rhombohedral Ta6VC7 (space group R-3m, No. 166), W atom occupying a Ta lattice site (W(Ta)) (site 1 of 3), with 16.7% tungsten by OFR2 => electronic density of states near the Fermi level (within about 0.4 eV) 0.383 states/eV per atom
V5GaAl2, (100) film, about 9 Å thick ({110} on the underlying tetragonal axes), with Mg for the outermost Al by DFT (PBEsol) => average nearest-neighbour interatomic distance 2.547 Å, out-of-plane distance between the outermost atoms 8.251 Å, shortest interatomic distance between a substituted site and the remainder of the film 2.809 Å
tetragonal Ta4Co5 (space group I4/mmm, No. 139), (100) facet, d_slab = 16.0 Å by MVS => electronic density of states near the Fermi level (within about 0.2 eV) 0.822 states/eV per atom
Zr8Ga4B3C (space group R-3m) by HISS => theoretical energy gap 0.0 eV
monoclinic Y2HfZrN4 (space group P2/m, No. 10), neutral Y on the Hf site (YHf), 32-site supercell, all Δμ = 0 relative to the elemental phases by DFT (PBEsol) => energy of formation 0.3 eV
AuAlS2 (space group C2/c) by hybrid DFT (HSE06) => shortest interatomic distance 2.328 Å
rhombohedral BaAu2Sn (space group R-3m, No. 166), Cd atom occupying an Au lattice site (CdAu), 1 in every 16 substituted by DFT (r2SCAN) => lattice parameter a 4.795 Å, c-axis lattice parameter 16.97 Å, average nearest-neighbor distance at the 10-coordinate dopant site 3.230 Å, relative change in mean atomic volume 0.770 %
monoclinic Co2Pt2NiAl (space group C2/m, No. 12) by r2SCAN+rVV10 => net magnetization 0.8 Bohr magnetons per atom
tetragonal Co2ZrSi2 (space group I4/mmm, No. 139), In atom occupying a Si lattice site (InSi), 1 in every 10 substituted by DFT (PBEsol) => electronic density of states near the Fermi level (within about 0.4 eV) 0.613 states/eV per atom
orthorhombic Ca2NiCuSn4 (space group Amm2, No. 38), (010) facet, d_slab = 6.5 Å by BEEF-vdW => work function Φ 4.0 eV
cubic MnCu2Ga (space group Fm-3m, No. 225) by DFT (PBEsol) => bulk modulus B 144 GPa
trigonal MgZn2P2 (space group P-3m1, No. 164), (11-20) facet, d_slab = 9.8 Å by DFT (PBEsol) => electron affinity χ 4.0 eV
orthorhombic Sr5Pb3O8 (space group Imm2, No. 44) by r2SCAN+rVV10 => electron effective mass m* 0.77 m0
Sr2PtCu3As4 (space group P-4m2) by hybrid DFT (HSE06) => formation energy from the elements -0.6 eV per atom
Y2Ni2Sn, slab model of the (100) surface, ~7 Å thick, indexed on the ordered crystal's axes, outermost Ni replaced by Ir by DFT (r2SCAN) => work function Φ 3.1 eV
triclinic SnGe3Si12 (space group P1, No. 1), neutral Si vacancy defect (VSi) (site 2 of 12), 48-atom supercell by MS0 (remark: doubtful: the moment doesn't fit the electron count, so bands are partly filled on this k-mesh) => total magnetization of the cell 1.111 μ_B, maximum spin magnetic moment on a single atom 0.072 μ_B
La2Cu3Ga6 (space group P-62m), (10-10) surface, 19.7 Å film by hybrid DFT (HSE06) => theoretical energy gap 0.0 eV
tetragonal LaSnSe (space group I4/mmm, No. 139), neutral native Se interstitial (Se(i)), 30-atom supercell by DFT (r2SCAN) => electronic density of states near the Fermi level (within about 0.4 eV) 0.250 states/eV per atom
monoclinic Zn6Se5Te (space group Cm, No. 8), neutral Zn vacancy defect (VZn) (site 5 of 6), 36-site supercell, all Δμ = 0 relative to the elemental phases by DFT-LDA (remark: doubtful: it includes the strain energy of another functional's geometry) => energy of formation 3.1 eV
orthorhombic Y2FeIrGa4 (space group Amm2, No. 38) by PET-OMat-S (machine-learned potential) (remark: not the ground state) => atomic volume 18 Å³ per atom
monoclinic LaAg8Cu4 (space group C2/m, No. 12), Pd atom occupying an Ag lattice site (PdAg) (14-fold site), 1 in every 16 substituted by vdW-DF-C09 => electronic density of states near the Fermi level (within about 0.4 eV) 0.346 states/eV per atom
rhombohedral CaIn2SnO6 (space group R3, No. 146), neutral H in an interstitial position (H(i)), 30-site supercell, all Δμ = 0 relative to the elemental phases by DFT-LDA (remark: doubtful: it includes the strain energy of another functional's geometry) => energy of formation 0.2 eV
triclinic ZnCdMnNbO6 (space group P1, No. 1) by MACE-MPA-0 (machine-learned potential) => atomic volume 12 Å³ per atom
SO3 (space group P21/c), V substituting for S, 1 in 8 by GW (G0W0 from r2SCAN) (remark: doubtful) => theoretical largest gap near EF 3.312 eV